the Bethe-Salpeter equation for an X-ray absorption spectrum (on r2SCAN's bands) gives fluorite cadmium difluoride a X-ray absorption cross section at the first maximum of the fluorine K edge from the Bethe–Salpeter equation of 1.41 Mb.

the Bethe-Salpeter equation for an X-ray absorption spectrum (on r2SCAN's bands) predicts that Tl2PdF6 [Fm-3m] has a X-ray absorption cross section at the first maximum of the fluorine K edge from the Bethe–Salpeter equation of 2.05 Mb.

the Bethe-Salpeter equation for an X-ray absorption spectrum (on r2SCAN's bands) predicts that rhombohedral dysprosium oxide fluoride has a X-ray absorption cross section at the first maximum of the fluorine K edge from the Bethe–Salpeter equation of 1.12 Mb.

the Bethe-Salpeter equation for an X-ray absorption spectrum (on r2SCAN's bands) predicts that CsMgPdF5 [Imma] has a X-ray absorption cross section at the first maximum of the fluorine K edge from the Bethe–Salpeter equation of 1.21 Mb.

the Bethe-Salpeter equation for an X-ray absorption spectrum (on r2SCAN's bands) predicts that BaZnF4 (barium zinc fluoride) [Cmc21] (remark: at one of F's 4 sites) has a X-ray absorption cross section at the first maximum of the fluorine K edge from the Bethe–Salpeter equation of 1.33 Mb.

the Bethe-Salpeter equation for an X-ray absorption spectrum (on r2SCAN's bands) gives Rb2GeBr2F4 [I4/mmm] a X-ray absorption cross section at the first maximum of the fluorine K edge from the Bethe–Salpeter equation of 1.52 Mb.

the Bethe-Salpeter equation for an X-ray absorption spectrum (on r2SCAN's bands) gives K2PdF4 [C2/m] a X-ray absorption cross section at the first maximum of the fluorine K edge from the Bethe–Salpeter equation of 1.30 Mb.

the Bethe-Salpeter equation for an X-ray absorption spectrum (on r2SCAN's bands) predicts that NaBiPd2F8 [I422] has a X-ray absorption cross section at the first maximum of the fluorine K edge from the Bethe–Salpeter equation of 1.11 Mb.

the Bethe-Salpeter equation for an X-ray absorption spectrum (on r2SCAN's bands) gives Cs2AgGaF6 [Fm-3m] a X-ray absorption cross section at the first maximum of the fluorine K edge from the Bethe–Salpeter equation of 0.88 Mb.

the Bethe-Salpeter equation for an X-ray absorption spectrum (on r2SCAN's bands) predicts that matlockite (lead chloride fluoride) has a X-ray absorption cross section at the first maximum of the fluorine K edge from the Bethe–Salpeter equation of 2.33 Mb.